{"formula": "Ruddlesden-Popper K3Zn2F7", "xc": "HSE06 hybrid DFT", "computed band gap [eV]": 6.63}